Mg14GeO13 (space group R-3m) | r²SCAN | calculated band gap 0.0 eV
SnIn3Pt3PdTi4Li3 (space group Cm) | HSE06 with spin-orbit coupling | calculated band gap 1.1 eV
ordered BaHf0.5Ti0.5O3 (space group P4/mmm) | HSE06 | calculated band gap 3.3 eV [experiment: BaHf0.5Ti0.5O3 (alloy, amorphous): optical gap 4.6 eV (film, spectroscopic ellipsometry)]
LiAgF4 (space group C2/c) | HSE06 | calculated band gap 3.4 eV
Sn3Ag3Ge2P6 (space group I-43m) | HSEsol | calculated band gap 1.3 eV
Ag3Ge2Si3P6 (space group I-43m) | HSE06 | calculated band gap 0.8 eV
Cr4Ga (space group R-3m) | HSE06 | calculated band gap 0.2 eV
AlAg2BTe4 (space group I-4) | HSE06 | calculated band gap 2.0 eV
YBaTlSi3O9 (space group P-1) | HSE06 | calculated band gap 5.3 eV
Ti3Si (space group P63/mmc) | r²SCAN | calculated band gap 0.0 eV
BeGeAs2 (space group I-42d) | TASK | calculated band gap 1.3 eV
MgTiN2 (space group Pnma) | HSE06 | calculated band gap 1.7 eV